## α-cristobalite SiO2(101) slab with single (Q3) silanols at a coverage of 4.9 nm⁻², C atom (bonded to 3 C and Y; one of 3 alike) of intact adsorbed Y(EtCp)3, surface coverage 0.61 nm⁻²
PBEsol ΔSCF on r2SCAN+rVV10 geometries results
remark: not checked against measurements
core-level C 1s binding-energy shift (relative to C bonded to 3 C and Y in gaseous Y(EtCp)3): -0.53 eV

## AlAs8Ga7 (F-43m), oxygen in an interstitial position (O_i), chemically ordered alloy, elemental reservoirs (Δμ_i = 0 for all species)
rev-vdW-DF2 with HSE06 band edges results
remark: a lower state may be missing; not checked against measurements
ΔH_f (E_F = E_VBM + E_g/2): -1.57 eV
most stable charge state with the Fermi level at midgap: 0.00 e

## amorphous In-Zn oxide (In:Zn = 1:2), Zn atom (bonded to 4 O at 1.98 to 1.99 Å), defect-free, quenched sample 7
DFT (r2SCAN) results
remark: such values missed their lab check; a learned potential made the glass; the sign means little, as η is near 1
QCC C_Q for Zn-67: 11.7 MHz
electric field gradient asymmetry parameter: 0.90

## F-adsorbed HfN(100) (θ = 29.4 F/nm², initially adsorbate-free surface), removal of one surface atom as HfF(g), simulation cell with a 0.81 nm² cross-section parallel to the surface
RPBE//r2SCAN+rVV10 results
remark: not checked against measurements; a rebuilt layer, which a real surface needn't reach; an upper bound; the slab may be too thin
removal energy at the easiest site found, with any ligands taken from the surface: 10.75 eV

## m-O2Zr, lanthanum–tantalum defect pair (LaZr–TaZr), charge +1, spin 1/2, about C1 symmetry, nucleus: O with 1 O at 2.09 Å, 1 Ta at 2.12 Å and 3 Zr at 2.22 to 2.71 Å, with the most spin
hybrid DFT (HSE06) results
remark: a lower, rearranged state exists
isotropic ¹⁷O HFCC: -67.4 MHz
¹⁷O dipolar hyperfine coupling T (A∥ = a_iso + 2T): -91.3 MHz
oxygen-17 quadrupole coupling constant (QCC): -8.42 MHz
asymmetry parameter η: 0.16
spin density integrated over the atom's Voronoi cell: 0.564 electrons
N_s↑ − N_s↓ in the atom's PAW sphere: 0.012 electrons

## the aqueous cleavage of the Ga-N bond of GaCl2(H2O)-NHGa(OH)2(H2O) (a cluster model of GaN) by HF2⁻, 3 further explicit waters, etchant at 1 mol/L, a path on which the metal first binds the new group
PBE0-D3(BJ)/SMD//B3LYP-D4 results
remark: this method missed its lab check; includes the metal's uptake of water; the metal may hold too few waters; forms with a further bridge, which can be much lower, were left out
Gibbs free energy of the product complex relative to the separated reactants at 25 °C: -27.5 kJ/mol

## NO adsorbed on Ru(0001) precovered with 9.8 CO per nm², 1.02 nm² cell
optB88-vdW//rev-vdW-DF2 results
remark: the same calculation in rev-vdW-DF2 missed its lab check on clean surfaces
binding energy to the surface (negative if bound): -2.50 eV
adsorption energy relative to that on the clean surface (positive = destabilized): 0.29 eV

## decomposition of surface-bound Ir(CH2CHCH2) to surface-bound Ir(CH2CHCH) and H on Si-terminated IrSi(011) (b < a < c) bearing an Si precoverage of 15.3 per nm², 1.57 nm² of surface per periodic cell
harmonic transition-state theory on r2SCAN+rVV10//rev-vdW-DF2 results
remark: the same calculation in rev-vdW-DF2 missed its lab check on clean surfaces' barriers; the surface itself rearranges; an adsorbed state may be short-lived; the layer is metastable
log₁₀ of the forward rate constant k_f (s⁻¹) at 200 °C: -11.9
log₁₀ of the forward rate constant k_f (s⁻¹) at 300 °C: -7.6
log₁₀ of the forward rate constant k_f (s⁻¹) at 400 °C: -4.5

## interstitial fluorine in a stack of a-HfO2 and a-SiO2 between (001)-oriented TiN electrodes, enriched by 1.7 O atoms per nm², 2.0 Å from the electrode's outer plane at interface 2 (with the amorphous SiO2), 8.6×10¹³ per cm²
DFT (r2SCAN) results
remark: one site in one model; not checked against measurements
formation energy with the electron reservoir at the electrode Fermi level and F2 molecules as the atomic reservoir: -4.22 eV

## Al3GaP4 (P-43m), gallium-site tin (SnGa), ordered phase of the alloy
HSE06 + a hydrogenic model with r2SCAN's band mass results
remark: not converged with the cell's size; this method missed its lab check
donor level (0/+) above E_v: 2.16 eV
donor level (0/+) below E_c: 0.15 eV

## the aqueous cleavage of the Si-O bond of Si(OH)2-O in the ring Si(OH)2O(SiH2O) (a cluster model of strained SiO2) by F⁻ with NH4⁺, 3 further explicit waters, etchant at 1 mol/L, its parts already together, associative path
PBE0-D3(BJ)/SMD//B3LYP-D4 results
remark: this method missed its lab check; the change with temperature is unreliable
base-10 logarithm of the per-bond Eyring rate in s⁻¹ at 80 °C and a pre-associated etchant concentration of 1 mol L⁻¹: 7.9

## reaction Cu(acac)2(g) + H2(g) → Cu(s) + Hacac(g) + CH3CCH(g) + CH2CO(g) + H2O(g), Hacac: acetylacetone (enol), acac: acetylacetonate
ωB97M(2) with measured sublimation enthalpies results
remark: the same calculation in ωB97M-V missed its lab check
enthalpy of reaction at 298 K: 2.01 eV